| Compound | Symmetry | Theory | Reflectance at 450 nm [%] | Reflectance at 550 nm [%] | Reflectance at 633 nm [%] | Reflectance at 650 nm [%] |
|---|---|---|---|---|---|---|
| Sc₅Se₆ | No. 12 | DFT (r2SCAN) | 21 | 14 | 9 | 8 |
| Ba₄YNb₃O₁₂ | No. 229 | DFT (r2SCAN) | 11 | 9 | 5 | 4 |
| Ta₃V₈Al | No. 156 | DFT (r2SCAN) | 59 | 58 | 59 | 59 |
| lukkulaisvaaraite (Ag₂Pd₁₄Te₉) | - | DFT (r2SCAN) | 48 | 57 | 61 | 62 |
| NbSe5 | Cmcm | r²SCAN+rVV10 | 30 | 37 | 42 | 44 |
| LiVTe₂ | No. 12 | DFT (r2SCAN) | 34 | 35 | 31 | 31 |
| Ni₂Ru₂Ir | No. 11 | DFT (r2SCAN) | 70 | 70 | 71 | 71 |
| CaRh6Ge3Sb | P-6m2 | DFT (r2SCAN) | 48 | 50 | 56 | 57 |